Computed values

W2Mo (P-3m1, no. 164); DFT (PBE); bulk resistivity × MFP, basal plane: 7.686 10⁻¹⁶ Ω m²; (ρλ)_c: 7.370 10⁻¹⁶ Ω m²
Ti2PtAl (P3m1, no. 156); r2SCAN meta-GGA; bulk resistivity × MFP, basal plane: 10.39 10⁻¹⁶ Ω m²; (ρλ)_c: 57.75 10⁻¹⁶ Ω m²
MoCo2Al (P4/mmm, no. 123), on the lattice of NbCo2Al; r2SCAN meta-GGA; bulk resistivity × MFP, basal plane: 12.57 10⁻¹⁶ Ω m²; (ρλ)_c: 14.40 10⁻¹⁶ Ω m²
TaIrNiAl (P4mm, no. 99); DFT (PBEsol); bulk resistivity × MFP, basal plane: 8.025 10⁻¹⁶ Ω m²; (ρλ)_c: 14.49 10⁻¹⁶ Ω m²; Poisson's ratio from the Hill-averaged bulk and shear moduli: 0.291; polycrystalline longitudinal sound velocity: 5.247 km s⁻¹; transverse wave speed c_T in a polycrystalline solid: 2.848 km s⁻¹; θ_D^el: 395.5 K
rock-salt HfN, +3% biaxial strain in the (001) plane; optB88-vdW; bulk resistivity × MFP, basal plane: 7.149 10⁻¹⁶ Ω m²; (ρλ)_c: 6.575 10⁻¹⁶ Ω m²; energy difference ΔE with respect to the unstrained lattice: 37.97 meV atom⁻¹; avg. in-plane stress (+ = tension): 16.24 GPa
α-Zr (P6_3/mmc, no. 194), -1% biaxial strain in the (0001) plane; DFT (PBEsol); bulk resistivity × MFP, basal plane: 14.35 10⁻¹⁶ Ω m²; (ρλ)_c: 8.864 10⁻¹⁶ Ω m²; energy difference ΔE with respect to the unstrained lattice: 2.051 meV atom⁻¹; avg. in-plane stress (+ = tension): -1.538 GPa
hcp Ag, -0.5% biaxial strain in the (0001) plane; r2SCAN meta-GGA; bulk resistivity × MFP, basal plane: 8.245 10⁻¹⁶ Ω m²; (ρλ)_c: 8.866 10⁻¹⁶ Ω m²; avg. in-plane stress (+ = tension): -0.875 GPa
bcc Ba, +1.2% uniaxial strain along [111]; DFT-LDA; bulk resistivity × MFP, basal plane: 21.31 10⁻¹⁶ Ω m²; (ρλ)_c: 21.57 10⁻¹⁶ Ω m²; energy difference ΔE with respect to the unstrained lattice: 0.858 meV atom⁻¹; tension-positive uniaxial stress: 0.439 GPa